scandium trialuminide in Pm-3m, #221, randomly placed Nb atoms on Sc sites, Sc-site fraction 23%, overall site fraction 5.8/100, no phonons, direction-averaged by LDA + Kubo-Greenwood on PBEsol geometries -> ρ<sub>0</sub> 28.0 μΩ-cm, ρ<sub>res</sub>/c (c = defect concentration) 4.9 μΩ cm per % of sites
molybdenum in Im-3m, #229, randomly placed Mn atoms on Mo sites, defect-to-lattice-site ratio 3.0:100, initial spin moments aligned parallel, no thermal displacements, directional average, majority and minority spin channels as parallel resistors by PBEsol + Kubo-Greenwood (remark: spin mixing could raise it severalfold; functionals differ widely on it) -> ρ<sub>0</sub> 2.5 μΩ-cm, ρ<sub>res</sub>/c (c = defect concentration) 0.83 μΩ cm per % of sites